First-principles data

Within LDA, Cu$_2$AlGaI$_8$ (space group #5) (remark: doubtful: it includes the strain energy of another functional's geometry) is found to have an alloy formation enthalpy from the I$\bar{4}$ parent compounds CuGaI$_4$ and CuAlI$_4$ of -0.045 meV/atom.